Within r2SCAN+rVV10, Ag2CaSiSe4 (I222, orthorhombic) is found to have a shortest Si–Se distance of 2.28 Å, a shortest Ag–Se distance of 2.61 Å and a shortest Ca–Se distance of 3.02 Å. Na3Np2NbN6 (P-1) was studied in r²SCAN, where its shortest Nb–N distance equals 2.04 Å, its shortest Np–N distance equals 2.10 Å and its shortest Na–N distance equals 2.52 Å. Cs2DyErSe4 (P-3m1) was studied in r2SCAN+rVV10, where its shortest Er–Se distance equals 2.86 Å, its shortest Dy–Se distance equals 2.87 Å and its shortest Cs–Se distance equals 3.55 Å. Within r²SCAN, Ta2Zn3Al3 intermetallic (Pmmm, orthorhombic) is found to have a shortest Ta–Al distance of 2.75 Å, a shortest Zn–Al distance of 2.76 Å and a shortest Zn–Zn bond length of 2.76 Å. Ti3Ni5 (P4/mmm) was studied in r²SCAN, where its shortest Ti–Ni distance equals 2.46 Å. Within r²SCAN, CePtSnH2 (P63/mmc) is found to have a shortest Pt–H distance of 1.70 Å, a shortest Sn–H distance of 2.55 Å and a shortest Ce–H distance of 2.69 Å. Within r²SCAN, MgAg6Ga8 (R-3) is found to have a shortest Ag–Ga distance of 2.65 Å, a shortest Ga–Ga bond length of 2.66 Å and a shortest Mg–Ag distance of 2.87 Å. CaCrO4 (calcium chromate(VI)) (Cmcm, orthorhombic) was studied in r²SCAN, where its shortest Cr–O distance equals 1.64 Å and its shortest Ca–O distance equals 2.35 Å. NiAuTe4 (P2/m) was studied in r2SCAN+rVV10, where its shortest Ni–Te distance equals 2.60 Å and its shortest Au–Te distance equals 2.72 Å. BaNi2P3 (Cmcm) was studied in r²SCAN, where its shortest P–P bond length equals 2.11 Å, its shortest Ni–P distance equals 2.19 Å and its shortest Ba–P distance equals 3.30 Å. Within r2SCAN+rVV10, BiBrCl2 (Cm, monoclinic) is found to have a shortest Bi–Cl distance of 2.73 Å and a shortest Bi–Br distance of 2.86 Å. Within r²SCAN, titanium indium silicide (Ti5In2Si2) (Cmce, orthorhombic) is found to have a shortest Si–Si bond length of 2.38 Å, a shortest Ti–Si distance of 2.47 Å and a shortest Ti–In distance of 2.82 Å. Within r2SCAN+rVV10, C26H20B2Br2N4O4 (P-1, triclinic) is found to have a shortest H–O distance of 0.98 Å, a shortest C–H distance of 1.08 Å, a shortest C–N distance of 1.33 Å, a shortest B–O distance of 1.36 Å, a shortest C–C bond length of 1.36 Å and a shortest C–Br distance of 1.91 Å. Within r²SCAN, InY6P2S3 (C2/m, monoclinic) is found to have a shortest Y–S distance of 2.75 Å, a shortest Y–P distance of 2.78 Å and a shortest Y–In distance of 2.94 Å. Within r2SCAN+rVV10, Ga4GeSb2Se (I-42m, tetragonal) is found to have a shortest Ga–Ge distance of 2.45 Å, a shortest Ga–Se distance of 2.59 Å and a shortest Ga–Sb distance of 2.61 Å. Sr4GaAs4 (P42/nmc) was studied in r2SCAN+rVV10, where its shortest Ga–As distance equals 2.49 Å and its shortest Sr–Ga distance equals 3.11 Å. ordered GaSb0.75As0.25 (P-43m, cubic) was studied in r2SCAN+rVV10, where its shortest Ga–As distance equals 2.50 Å and its shortest Ga–Sb distance equals 2.63 Å. Within r²SCAN, Sr2PdH4 (Pnma) is found to have a shortest Pd–H distance of 1.75 Å and a shortest Sr–H distance of 2.55 Å. uranium tantalum boride (UTaB4) (P6/mmm, hexagonal) was studied in r²SCAN, where its shortest B–B bond length equals 1.78 Å, its shortest Ta–B distance equals 2.44 Å and its shortest U–B distance equals 2.69 Å. Within r²SCAN, Ni2PtZn4 intermetallic (I4/mmm, tetragonal) is found to have a shortest Ni–Zn distance of 2.52 Å and a shortest Pt–Zn distance of 2.52 Å. Within r2SCAN+rVV10, Ag3Te2 (P-421m) is found to have a shortest Ag–Te distance of 2.81 Å. cesium barium oxide (Cs6BaO4) (P63mc, hexagonal) was studied in r2SCAN+rVV10, where its shortest Ba–O distance equals 2.46 Å and its shortest Cs–O distance equals 2.82 Å. K3TcO2C4N4 (P-1, triclinic) was studied in r²SCAN, where its shortest C–N distance equals 1.16 Å, its shortest Tc–O distance equals 1.77 Å, its shortest K–N distance equals 2.80 Å and its shortest K–O distance equals 2.80 Å. Within r²SCAN, Sr3Pt3Al intermetallic (Cmcm, orthorhombic) is found to have a shortest Pt–Al distance of 2.55 Å, a shortest Pt–Pt bond length of 2.78 Å and a shortest Sr–Pt distance of 3.02 Å.